Simulation summary

compound, theory, result
Hg PKA in GaP (ε = −1.72%), PBEsol Born-Oppenheimer dynamics with relativistic knock-on kinematics, threshold electron energy Eth for atomic displacement 434 keV
Si PKA in SiC (ε = −1%), PBEsol Born-Oppenheimer dynamics with relativistic knock-on kinematics, threshold electron energy Eth for atomic displacement 254 keV
Tl PKA in GaSb (ε = +2%), PBEsol Born-Oppenheimer dynamics with relativistic knock-on kinematics, threshold electron energy Eth for atomic displacement 380 keV
Cd PKA in GaN (ε = +1.2%), VASP (LDA), threshold electron energy Eth for atomic displacement 654 keV; Frenkel pair energy 9.91 eV; return barrier 0.0701 eV; pair relaxation volume ΔV_rel 14.8 Å3
GaAs with one Tl atom knocked off its site, PBEsol Born-Oppenheimer dynamics with relativistic knock-on kinematics, threshold electron energy Eth for atomic displacement 514 keV
Hg knocked out of AlAs at +2.5% strain, VASP (LDA), threshold electron energy Eth for atomic displacement 465 keV; Frenkel pair energy 4.20 eV; return barrier 0.0591 eV; pair relaxation volume ΔV_rel -2.57 Å3
Sn PKA in GaAs (ε = −2%), VASP (LDA), threshold electron energy Eth for atomic displacement 490 keV; Frenkel pair energy 5.23 eV; return barrier 0.871 eV; pair relaxation volume ΔV_rel -5.23 Å3
Zn PKA in GaN (ε = −1%), PBEsol Born-Oppenheimer dynamics with relativistic knock-on kinematics, threshold electron energy Eth for atomic displacement 328 keV
In PKA in InAs (ε = +2.5%), PBEsol Born-Oppenheimer dynamics with relativistic knock-on kinematics, threshold electron energy Eth for atomic displacement 266 keV